Simulation summary

the reaction CH2C(O)CHO* + O* → CH2C(O)CO* + OH* on Cu(111) was studied in rev-vdW-DF2 (remark: this method missed its lab check), where its activation energy relative to the separately adsorbed reactants equals 1.22 eV.

Within HSE06 on r2SCAN geometries, a Zn atom (bonded to 5 O at 1.95 to 2.34 Å) in a-InGaZnO (In:Ga:Zn = 5:1:6) (no defects, quench #1) (remark: such values missed their lab check; a learned potential made the glass) is found to have an electric quadrupole interaction constant C_Q(⁶⁷Zn) of -20.9 MHz.

Within r2SCAN on r2SCAN+rVV10 geometries, a C atom (in C6H16HfN2; bonded to 3 H and C; one of 2 alike) of the adsorbed product of the step O-H* + O-Hf(NEtMe)3* → (O)2Hf(NEtMe)2* + HNEtMe (earlier: Hf(NEtMe)4 binds at O-H and loses NEtMe as HNEtMe) on surface-hydroxylated (0001) α-Al2O3 (areal density of bridging OH = 15.3 nm⁻²) (adsorbed at a surface density of 0.73 × 10¹⁴ per cm²) (remark: the product may have lower forms) is found to have a net Bader charge of the carbon atom in the ground state of 0.03 e, a Bader atomic charge q(C) in the core-hole final state, hole charge counted of -1.13 e, a ΔN_Bader of the adsorbate (core-hole state minus ground state, overestimates charge transfer) of 0.12 and a range of initial-state C 1s core-level shifts among like atoms (max − min) of 0.20 eV.

the reaction SiF* + H* → HF* + Si* on Si-terminated Mo5Si3(110) was studied in RPBE//rev-vdW-DF2, where its activation energy relative to the separately adsorbed reactants equals 2.56 eV.

The O vacancy in indium gallium zinc oxide (ZnInGaO4) (R3m) (ordered arrangement assumed, charge q = +2, O-site local environment: 1 × Ga, 3 × In) was studied in HSE06 (partly with r2SCAN force constants) + T-matrix (remark: not checked against measurements; the defect's scattering is probably a little low; a weak resonance can come from the cell's size; the real, disordered material conducts heat much less well; a lower structure may have been missed; this charge state may not be the stable one), where its ν_res for phonon scattering equals 2.4 THz.

Within PBEsol, Si on Rh's site paired with one Rh vacancy in RhSi (Pnma) (remark: the same calculation in r2SCAN missed its lab check on diffusion in compounds) is found to have an E_f,eff (300 °C, stoichiometric composition) of 4.75 eV.

an La_Hf–V_O pair at the 180° domain wall lying in the (100) plane of the polar o-phase (Pca2₁) of HfO2 (with the tetragonal pattern reversed and the polar layers in register, charge +1, defect at (0, 0, 0) and (0.25, -0.25, 0.25) of the non-polar parent's cell, 3-fold O site, one defect per 51 Å² of wall, wall moving with oxygen crossing the cation plane) was studied in LDA on r2SCAN+rVV10 geometries (remark: not checked against measurements), where its energy barrier for moving the defect-free domain wall over the same wall area equals 0.124 eV.

Within r2SCAN + transition-state theory, oxygen vacancy in amorphous In–Ga–Zn–O (In:Ga:Zn = 2:1:1) (number of atoms: 171, sample index: 1) (remark: a learned potential made the glass; not checked against measurements; corrected for the glass's own relaxation) is found to have an Ea from an Arrhenius fit of the defect diffusivity over 100–400 °C, charge state +2 of 1.47 eV and a lg(D0 / cm² s⁻¹), charge state +2, Arrhenius fit over 100–400 °C of -0.9.

Within r2SCAN-D4//ωB97X-D3(BJ), the gas-phase dissociation Hf(NMe2)3(OH) → Hf(NMe2)2(OH) + NMe2 (remark: not checked against measurements) is found to have a 0 K bond dissociation energy of 3.83 eV.

Within HSE06, Ni on Si's site in 4H-SiC (P63mc) (in its lowest form at each charge) (remark: not checked against measurements) is found to have a transition level ε(-1/-2) measured from the VBM of 2.30 eV, a rate of change with pressure of ET − EV for the (-1/-2) level of 11 meV/GPa and a d(EC − ET)/dp, -1/-2 level of -9 meV/GPa.

Within HSE06-D3(BJ)//r2SCAN+rVV10 with a CCSD(T) cluster correction, the reaction H(g) + Cl* → HCl(g) (abstraction by a radical) at a surface Si atom on strained Si(001)-2x1:Cl (+1.5% in-plane, negative for compression) (cell cross-section 2.44 nm² parallel to the surface) (remark: r2SCAN+rVV10 missed its lab check on barriers) is found to have a ΔE‡ (from the adsorbed state) of 0.51 eV, an apparent barrier referenced to separated reactants of 0.50 eV, an Ea,rev (from adsorbed products) of 1.01 eV and a max(Ej − Ei) over all states i and later states j of the reaction path, including the desorbed state of 0.51 eV.

Dy-substituted AlN in the layered hexagonal phase, kept flat, with Dy at 33.3% cation-site occupancy (zero pressure, one Al32Dy16N48 SQS) was studied in r2SCAN (remark: not checked against measurements), where its energy relative to the wurtzite phase equals 232.0 meV per formula unit.

Within transition-state theory on rev-vdW-DF2//r2SCAN+rVV10, the reaction [C2H5O]* + MoO2Cl2 → Cl* + [C2H5O]MoO2Cl at a full inhibitor layer of ethanol (bound by EtOH + OH* → C2H5O* + H2O; 3.4 per nm²), less one molecule per cell, on a-WO3 with 4.1 OH/nm² (W native oxide model) (A = 1.46 nm², P = 10 Pa) (remark: not checked against measurements; from a constrained structure, not a true saddle; one patch of a glass that a learned potential made; the true top may be higher; with estimated vibrations) is found to have a log10 of net reaction events per site per second at 250 °C, disregarding competing reactions of -6.1, a log10 of net reaction events per site per second at 400 °C, disregarding competing reactions of -4.9 and a log10 of net reaction events per site per second at 550 °C, disregarding competing reactions of -4.1.

Within r2SCAN on r2SCAN+rVV10 geometries, a C atom (bonded to 3 H and C) of intact adsorbed EtCOOH on clean Ir(111) (adsorbed at a surface density of 0.98 × 10¹⁴ per cm²) (remark: the hole is probably overscreened in this small cell) is found to have a Bader atomic charge q(C) in the core-hole final state, hole charge counted of -1.11 e and a ΔN_Bader of the adsorbate (core-hole state minus ground state, overestimates charge transfer) of 0.35.

Within harmonic transition-state theory on rev-vdW-DF2, the reaction Ti(N(CH3)2)2(NH2)(Cp)* → Ti(N(CH3)2)2(Cp)* + NH2* on N/Ti-terminated TiN(100) (remark: this method missed its lab check on barriers) is found to have a base-10 logarithm of the forward reaction rate constant in s⁻¹ at 200 °C of 2.1, a base-10 logarithm of the forward reaction rate constant in s⁻¹ at 300 °C of 3.9, a base-10 logarithm of the forward reaction rate constant in s⁻¹ at 400 °C of 5.2 and a common logarithm of the rate constant of the back reaction in s⁻¹ per site, at 300 °C and unit coverages of 3.3.

Within ωB97M-V//ωB97X-D3(BJ), the EI fragmentation BH2(CO) + e⁻ → [CO]⁺ + BH2 + 2e⁻ (gas phase) (remark: not checked against measurements; unsure, as CCSD(T) disagrees) is found to have a thermochemical onset at 0 K of 16.49 eV.

The reaction C5H7O2* + H2O → Hacac + OH* at a full inhibitor layer of acetylacetone (enol) (bound by Hacac + OH* → C5H7O2* + H2O; 2.0 per nm²) on amorphous TiO2 with 4.1 OH per nm² (1.46 nm² cell) was studied in r2SCAN+rVV10 (remark: one patch of a glass that a learned potential made), where its dTS(H–O) of the bond formed in the reaction equals 1.00 Å, its dTS(O–Ti) of the bond formed in the reaction equals 1.93 Å, its O–H separation at the saddle point for the bond that breaks equals 1.77 Å, its shorter of the two scissile oxygen–titanium bond distances at the transition state equals 2.01 Å, its longer of the two scissile O–Ti bond lengths in the TS geometry equals 3.78 Å and its TS imaginary frequency (lower bound) equals 41 cm-1.

Within r2SCAN on r2SCAN+rVV10 geometries, intact adsorbed Hf(NMe2)4 on bare (100) face of MgO (adsorbed at a surface density of 0.71 × 10¹⁴ per cm²) is found to have a ΔVL on adsorption with respect to the adsorbate-free substrate of -0.01 eV.

The etch step *MoOF + *F → MoOF2(g) (the Mo is an adatom, and takes F from the terrace) on Mo(110) bearing 8.0 terrace F per nm² (simulation cell with a 1.12 nm² cross-section parallel to the surface) was studied in RPBE//r2SCAN+rVV10 (remark: not checked against measurements), where its energy change to the adsorbed product in its lowest-energy binding mode found equals 0.13 eV.

The reaction Ge2H6(g) + H* → GeH3* + GeH4(g) (exchange with a surface group; the two bonds swap partners) at a surface Si atom on H-covered Si(001)-(2×1) whose reaction site has one P atom directly underneath (cell cross-section 2.36 nm² parallel to the surface) was studied in HSE06-D3(BJ)//r2SCAN+rVV10 (remark: not checked against measurements; its electronic state is in doubt), where its adsorption energy before reaction (negative if bound) equals -0.52 eV, its reaction energy ΔE, separated reactants → separated products equals -0.25 eV, its reaction energy from separated reactants to adsorbed products, before desorption equals -0.58 eV and its desorption energy of the gaseous product equals 0.33 eV.

the fifth transition state in the aqueous cleavage of the Hf-O bond of Hf(OH)2F-OHf(OH)3 (a cluster model of HfO2) by H2O2 (keeping its O-O bond) (3 further explicit waters, etchant at 1 mol/L, a path on which the metal first binds the new group; at this point: Hf-O breaks) was studied in ωB97M-V/SMD//B3LYP-D4, where its Hf–O(leaving group) Wiberg bond index equals 0.06, its IAO atomic charge at the Hf centre equals 1.85 e and its leaving O atom charge (IAO) equals -0.69 e.

Tetrakis(dimethylamido)hafnium adsorbed on a full inhibitor layer of aniline (bound by aniline → C6H6N* + ½ H2; 2.0 per nm²), less one molecule per cell, on bare Co(0001) (1.47 nm² cell, gas at 10 Pa) was studied in transition-state theory on rev-vdW-DF2//r2SCAN+rVV10 (remark: not checked against measurements; it binds more strongly between the inhibitors; rates may be too high at low temperature; with estimated vibrations), where its log10(equilibrium coverage) of the molecularly adsorbed species at 250 °C, as a fraction of sites and with reactions neglected equals -6.0.

Within PBEsol on rescaled r2SCAN geometries, a free-standing wire, 1.21 nm across and running along [100], of cobalt monosilicide (CoSi) (P2_13) (48-atom Co24Si24 repeat unit) (remark: not checked against measurements) is found to have an energy per atom relative to the bulk crystal at 0 K of 0.554 eV/atom and an effective surface energy γ_eff at 0 K (excess energy per nominal area) of 2.55 J m-2.

The reaction Si-H* + Ru(tmm)(CO)3 → Si-Ru(CO)3(tmm·H)* (Ru(tmm)(CO)3 = tricarbonyl(trimethylenemethane)ruthenium) on α-cristobalite SiO2(101) with 4.9 Si-H per nm² (1.63 nm² cell, gas at 10 Pa) was studied in transition-state theory on rev-vdW-DF2//r2SCAN+rVV10 (remark: this method missed its lab check on sticking probabilities; with estimated vibrations), where its common logarithm of the forward reaction rate coefficient (per second, from the adsorbed state) at 250 °C equals -10.1.

Within ωB97M-V//ωB97X-D3(BJ), the gas-phase reaction CH3C(O)OH + Si(NH2)(OSiH3)3 → NH3 + Si(OSiH3)3(OC(O)(CH3)) (second reactant: a molecular model of an amino group on oxide; surface modeled: silicon oxynitride) is found to have a quantum tunnelling correction factor at 100 °C from the Eckart model for the highest transition state of 1, a quantum tunnelling correction factor at 200 °C from the Eckart model for the highest transition state of 1, a quantum tunnelling correction factor at 300 °C from the Eckart model for the highest transition state of 1 and a quantum tunnelling correction factor at 400 °C from the Eckart model for the highest transition state of 1.

gaseous H2Se (name: hydrogen selenide) was studied in ωB97M-V//ωB97X-D3(BJ), where its IE_v equals 9.75 eV.

Al in place of Hf paired with a vacancy of O at the 180° domain wall on (100) in polar orthorhombic (Pca21) HfO2 (with the tetragonal pattern reversed and the polar layers in register, charge +1, defect at (0, 0, 0) and (0.25, -0.25, 0.25) of the non-polar parent's cell, 3-fold O site, one defect per 51 Å² of wall, wall moving with oxygen crossing the cation plane) was studied in r2SCAN on r2SCAN+rVV10 geometries (remark: not checked against measurements), where its energy barrier for moving the defect-free domain wall over the same wall area equals 0.090 eV.

the aqueous conversion of [Hf(HO2)2(OH)2(H2O)2] (distorted pentagonal bipyramidal, singlet, ligand bound by 2 O and 1 OH, protonated at O and coordinated O) to [Hf(HO2)2(OH)2(H2O)] (pentagonal bipyramidal, singlet, ligand bound by 2 O and 2 OH, protonated at coordinated O ×2) (balanced by liquid water; ligand, in any protonation state: peroxide) was studied in ωB97M-V/SMD//B3LYP-D4 with no outer waters (remark: not checked against measurements), where its ΔG⦵ at 25 °C equals -6.2 kJ/mol.

the reaction Ni(dmap)* → Ni(CH3N(CH3)CHCH(CH3)O)* + H* on Ni/Si-terminated NiSi(111) (dmap: 1-dimethylamino-2-propoxide) was studied in optB88-vdW//rev-vdW-DF2 (remark: the same calculation in rev-vdW-DF2 missed its lab check), where its intrinsic activation energy of the surface step, from the adsorbed reactant equals 1.66 eV.

A silicon monovacancy complexed with a substitutional carbon impurity at the silicon site in zinc blende Si0.5Ge0.5 (an ordered alloy, charge +1, spin 1/2, about Cs symmetry, nucleus: Ge with 1 C at 2.08 Å and 3 Si at 2.44 Å, 3.41 Å from the atom with the most spin) was studied in r2SCAN on HSE06 geometries (remark: sensitive to the k-mesh; the isotropic part lacks core polarization), where its ⁷³Ge Fermi contact hyperfine interaction equals -9.33 MHz and its ⁷³Ge anisotropic hf coupling A_aniso (A∥ = A_iso + 2A_aniso) equals -1.43 MHz.

the gas-phase reaction B(tBu)3 → BH(tBu)2 + Me2C=CH2 was studied in ωB97M-V//PBE0-D3(BJ) (remark: this method missed its lab check), where its Δ‡H at 298 K (one step) equals 125.0 kJ/mol, its GTS − G_reactants at 298 K and 1 bar, single step equals 127 kJ/mol, its GTS − G_reactants at 500 K and 1 bar, single step equals 128 kJ/mol and its GTS − G_reactants at 700 K and 1 bar, single step equals 128 kJ/mol.

Cs (single atom) / free-standing pristine 1L 1T-ZrS2 was studied in HSE06+rVV10 on r2SCAN+rVV10 geometries (remark: the same calculation in r2SCAN+rVV10 missed its lab check; may not be converged), where its energy at the penetration transition state, referenced to the free atom equals 4.74 eV.